First-principles data

the gas-phase reaction WO2Br → WOBr + O was studied in CCSD(T)//PBE0-D3(BJ) (remark: not checked against measurements), where its reaction enthalpy at 298 K equals 683.3 kJ mol⁻¹.
Within ωB97M(2)//PBE0-D3(BJ), the gas-phase reaction SiBr4 + H2O → SiBr3(OH) + HBr is found to have a reaction enthalpy at 298 K of -21.4 kJ mol⁻¹.
the gas-phase formation of Nb(HCOO)I4 and HI from NbI5 and HCOOH by protonolysis was studied in r2SCAN-D4//ωB97X-D3(BJ) (remark: the same calculation in ωB97M-V missed its lab check on transition metals' reaction enthalpies), where its enthalpy of reaction at 298 K equals -17.0 kJ mol⁻¹.
the gas-phase reaction MoHCp(CO)3 → MoCp(CO)3 + H was studied in ωB97M-V//PBE0-D3(BJ) in PySCF (remark: not checked against measurements), where its reaction enthalpy at 298 K equals 282.1 kJ mol⁻¹.
the vapor-phase ligand metathesis of InCl3 with AlI3 giving InCl2I and AlClI2 was studied in PBE0-D3(BJ)//ωB97X-D3(BJ) (remark: not checked against measurements), where its enthalpy of reaction at 298 K equals -39.0 kJ mol⁻¹.
the gas-phase reaction RhF6 → RhF4 + F2 was studied in r2SCAN+rVV10//PBE0-D3(BJ) (remark: not checked against measurements), where its reaction enthalpy at 298 K equals 302.3 kJ mol⁻¹.
Within PBE0-D3(BJ)//ωB97X-D3(BJ), the vapor-phase ligand metathesis of CuCl with AlH(CH3)2 giving CuH and Al(CH3)2Cl (remark: not checked against measurements) is found to have an enthalpy of reaction at 298 K of -54.6 kJ mol⁻¹.
the gas-phase reaction BH2Br → BH + HBr was studied in optB88-vdW//PBE0-D3(BJ) (remark: not checked against measurements), where its reaction enthalpy at 298 K equals 438.1 kJ mol⁻¹.